Simulation summary

Task: estimate the r2SCAN result for OsV$_4$ in R$\bar{3}$m.
Answer: mean formation energy of a set of vacancies 3.04 eV

Task: estimate the r2SCAN result for Co$_4$Mo$_3$NbSi$_4$ in P1.
Answer: mean formation energy of a set of vacancies 2.22 eV

Q: What does r2SCAN give for CrB-type CaSi in Cmcm?
A: The mean formation energy of a set of vacancies is 1.43 eV.

Q: What does r2SCAN give for CuNdGe in P6$_3$/mmc?
A: The mean formation energy of a set of vacancies is 1.90 eV.